compound; case; functional; remark; adsorbate-induced vacuum level shift relative to the adsorbate-free surface [eV]
β-Si₃N₄(0001) surface with 6.0 NH₂ and 6.0 NH groups per nm²; adsorbed product of the step N-Hf(NEtMe)3* + N2H4 → N-Hf(NEtMe)2(NHNH2)* + HNEtMe (earlier: Hf(NEtMe)4 binds at N-H and loses NEtMe as HNEtMe), areal coverage of 0.67 per square nanometer; r2SCAN on r2SCAN+rVV10 geometries; the product may have lower forms; 0.34